DFT results

We ran rev-vdW-DF2 on the decomposition of surface-bound MoO$_{2}$Br$_{2}$ to surface-bound MoOBr$_{2}$ and O on Mo(110) with 7.1 coadsorbed CH$_{3}$ per nm² (A = 1.12 nm²) and found that its Mo-O distance in the transition state (breaking bond) is 3.25 Å, its magnitude of the transition state's imaginary frequency (rigid slab) is 69 cm-1, its net Bader charge on the adsorbate in the transition state is -2.15 e and its zero-point correction to the forward barrier is -0.02 eV.
When the reaction MoO(H2O)(NH)* → MoO(NH)* + H2O* on Mo/N-terminated β-Mo2N(001) is calculated with rev-vdW-DF2, the Mo-O distance in the transition state (breaking bond) is 3.16 Å, the magnitude of the transition state's imaginary frequency (rigid slab) is 63 cm-1, the net Bader charge on the adsorbate in the transition state is -0.91 e and the zero-point correction to the forward barrier is -0.04 eV.